Calculated properties

[SCAN+rVV10] trigonal HgZn2S2Se (P3m1, trigonal): computed smallest valence-to-conduction band gap at the same k-point = 0.839 eV
[DFT-r2SCAN] monoclinic CuCdAlTe3(010) surface (Cm, monoclinic), 4.3 Å thick film: computed smallest valence-to-conduction band gap at the same k-point = 1.956 eV
[DFT-HSE06] trigonal CsLiZrF6 (P312, trigonal): computed smallest valence-to-conduction band gap at the same k-point = 9.191 eV
[rVV10] Mg2Al2Se5 (P-3m1): computed smallest valence-to-conduction band gap at the same k-point = 1.209 eV
[SOGGA] monoclinic gallium(II) selenide (GaSe) (C2/m, monoclinic): computed smallest valence-to-conduction band gap at the same k-point = 1.227 eV; vs observed: GaSe (ε, P-6m2): smallest direct gap = 2.03 eV (single crystal, optical absorption)
[HSE12s+SOC] orthorhombic CdHgOSe(100) surface (Pca21, orthorhombic), 16.7 Å thick film: computed smallest valence-to-conduction band gap at the same k-point = 0.906 eV
[HSE06+D3] Ag2TeI6 (P-31m), sheet, 2 layers: computed smallest valence-to-conduction band gap at the same k-point = 2.336 eV
[N12-SX] Sr4CaO5 (I4/m): computed smallest valence-to-conduction band gap at the same k-point = 5.035 eV
[DFT-HSE06] trigonal InB3N4(11-20) surface (P3m1, trigonal), 4.1 Å thick film: computed smallest valence-to-conduction band gap at the same k-point = 1.416 eV
[HISS] YScCSe (R3m), (11-20) surface, 8.9 Å film: computed smallest valence-to-conduction band gap at the same k-point = 1.571 eV
[HSE06@PBE] Li2HCl (R-3m): computed smallest valence-to-conduction band gap at the same k-point = 5.098 eV
[HSE12] tetragonal HgTlCl(100) surface (P4/nmm, tetragonal), 10.9 Å thick film: computed smallest valence-to-conduction band gap at the same k-point = 2.240 eV
[DFT-HSE06] tetragonal ordered Ge0.6Si0.4(001) surface (I41/amd, tetragonal), H-passivated thin film, t = 7.0 Å: computed smallest valence-to-conduction band gap at the same k-point = 2.532 eV
[mTASK] LiC2HO2 (P-1), (010) surface, 9.4 Å film: computed smallest valence-to-conduction band gap at the same k-point = 4.464 eV
[DFT-HSE06] K2PtH4 (P42/mnm), (100) surface, 8.3 Å film: computed smallest valence-to-conduction band gap at the same k-point = 4.051 eV
[HISS] trigonal BaMg2FeH8(10-10) surface (P-3m1, trigonal), 11.7 Å thick film: computed smallest valence-to-conduction band gap at the same k-point = 4.518 eV
[DFT-HSE06] monoclinic CdHg2Te3 (Cc, monoclinic): computed smallest valence-to-conduction band gap at the same k-point = 0.437 eV
[DFT-HSE06] tetragonal SnHg3S4 (I-42m, tetragonal): computed smallest valence-to-conduction band gap at the same k-point = 1.849 eV, hole effective mass (harmonic mean over directions) = 0.912 m_e
[DFT-r2SCAN] monoclinic RbTlO(010) surface (C2/m, monoclinic), 11.0 Å thick film: computed smallest valence-to-conduction band gap at the same k-point = 1.660 eV
[DFT-HSE06] rhombohedral InAsF6(11-20) surface (R-3, rhombohedral), 7.6 Å thick film: computed smallest valence-to-conduction band gap at the same k-point = 5.509 eV
[HSE12] In2AlAs3 (C2), (100) surface, 18.9 Å film: computed smallest valence-to-conduction band gap at the same k-point = 1.705 eV
[HISS] rhombohedral Ba2BiI (R-3m, rhombohedral): computed smallest valence-to-conduction band gap at the same k-point = 1.670 eV, hole effective mass (harmonic mean over directions) = 0.584 m_e
[HISS+SOC] orthorhombic BaCaSi(100) surface (Pnma, orthorhombic), 16.9 Å thick film: computed smallest valence-to-conduction band gap at the same k-point = 0.287 eV
[DFT-HSE06] monoclinic Ge2Si(001) surface (C2, monoclinic), H-passivated thin film, t = 12.1 Å: computed smallest valence-to-conduction band gap at the same k-point = 2.053 eV, excess energy per unit surface area vs. the bulk and free H2 molecules = 0.280 J/m^2